First-principles data

compound & case & functional & remark & result \\
\hline
crystalline W3Zr on amorphous ZrO2 & - & r2SCAN with HSE06 band edges & a learned potential made the glass; doubtful & p-type SBH 4.154 eV \\
GaAs/Al0.875Ga0.125As on GaAs(110) & - & HSE06+SOC & - & electron barrier from GaAs into Al0.875Ga0.125As 0.152 eV; hole barrier from GaAs into Al0.875Ga0.125As 0.504 eV; computed E_g(GaAs) 1.304 eV; computed E_g(Al0.875Ga0.125As) 1.961 eV \\
Tl (0001)/scheelite-type CaMoO4 (001) & - & r2SCAN+rVV10 & this method failed a lab check: a work of adhesion's change between two substrates & reversible work per unit area to separate the interface into two free surfaces 0.33 J m⁻²; min(W_sep, 2γ_metal) 0.33 J m⁻²; Young contact angle θ_Y 107 degrees \\
amorphous Zn0.9Y0.1O0.64N0.27–GaN interface & - & dielectric-dependent PBE0 & a learned potential made the glass & computed forbidden gap width of the dielectric 2.248 eV \\
In_(Ge,Si) at the Ti5Si3(0001)/Si0.5Ge0.5(111) interface & impurity sheet density 0.63×10¹⁴ cm⁻² & r2SCAN meta-GGA & another sort of site lies lower; the contact is strongly strained; an idealized interface; this method failed its lab check & impurity segregation energy (interface minus bulk Si0.5Ge0.5) -1.29 eV; impurity segregation energy (interface minus bulk Ti5Si3) -1.64 eV \\
crystalline HfAlC2/amorphous HfO2 interface, with 7 interfacial O atoms per nm² & - & r2SCAN meta-GGA & a learned potential made the glass; this method failed its lab check & metal gate effective work function 4.680 eV \\
P63/mmc CuAlO2(10-10) on Fd-3m Ge(100) & - & r2SCAN+rVV10 with HSE06 band edges & - & hole barrier from CuAlO2 into Ge -1.97 eV; electron barrier from Ge into CuAlO2 0.87 eV \\
bilayer CuSe2Cl & - & r2SCAN+rVV10 & - & energy per unit area required to separate the layers 0.283 J m⁻²; interfacial shear stiffness 21.1 GPa/nm; vdW gap between facing atomic planes 2.308 angstrom \\
PtPb4 on Cd2SeTe(110) & - & r2SCAN meta-GGA & - & interface energy 0.39 J m⁻² \\
P63/mmc Ti2GaN(0001) on C2/c LaNbO4(010) & - & r2SCAN+rVV10 & this method failed a lab check: work of separation & work per unit area to separate the interface into two free surfaces 2.26 J m⁻² \\
VFeSb (100) [F-43m] with a PdSe2 (001) [Pbca] overlayer & - & r2SCAN+rVV10 with HSE06 band edges & - & hole barrier from PdSe2 into VFeSb 0.45 eV \\
ZnSe2 (100) [Pa-3] with a CuPN2 (101) [I-42d] overlayer & - & r2SCAN+rVV10 with HSE06 band edges & - & hole barrier from CuPN2 into ZnSe2 -1.05 eV; electron barrier from ZnSe2 into CuPN2 0.58 eV \\
BiOBr (001) [P4/nmm] with a Ba3P2O8 (0001) [R-3m] overlayer & - & r2SCAN+rVV10 with HSE06 band edges & - & hole barrier from Ba3P2O8 into BiOBr 2.31 eV \\
bilayer with GaSe on top of HfNCl & - & r2SCAN+rVV10 with HSE06 band edges & - & electron barrier from HfNCl into GaSe 0.755 eV \\
amorphous Y0.7P0.3O1.1N0.47–Si interface & - & r2SCAN meta-GGA & a learned potential made the glass; this method failed its lab check & density ρ of the insulating film 4.379 g cm⁻³; electronic dielectric constant of the gate insulator 3.770 \\
film of PbS (100) [Fm-3m] on La4O4Se3 (100) [Amm2] & - & r2SCAN+rVV10 & - & work per unit area to separate the interface into two free surfaces 0.56 J m⁻²; shortest interfacial contact distance 2.87 angstrom; interface dipole Δ 0.69 eV \\